When N on O's site next to interstitial H in monoclinic HfO2 (space group P21/c) (on the O site with 3 Hf neighbours at a mean 2.08 Å, net spin 0 μB at charge +2 and 1 μB at charge +1) is calculated with HSE (remark: a lower electronic state was found; one charge is never the lowest (negative U); the carrier changes its orbital on the way; one vibration describes it poorly; the host also self-traps holes; such barriers missed their lab check, and real ones can be far lower), the classical capture barrier from the configuration-coordinate curves (hole capture at charge +1) is 0.24 eV and the Marcus capture barrier (hole capture at charge +1) is 0.12 eV. We ran rev-vdW-DF2//r2SCAN+rVV10 on the reaction SiCl4(g) → SiCl3* + Cl* (dissociative adsorption; SiCl3 goes to the C atom and Cl to the Si atom) at two bonded surface atoms (bare Si and bare C) on otherwise H-covered 4H-SiC(11-20) (1.07 nm² cell) (remark: r2SCAN+rVV10 missed its lab check on barriers) and found that its activation barrier (from the adsorbed state) is 0.42 eV, its transition-state energy (relative to the separated reactants) is -0.02 eV, its reverse barrier is 1.44 eV and its overall barrier (largest rise from any state to a later one) is 0.42 eV.